We ran r2SCAN fit to orders, Monte Carlo on Fe3Sc2Si [P6_3/mmc, hexagonal] (transition: Néel) and found that its T_N from exchange constants fitted to spin-configuration energies is 1078 K.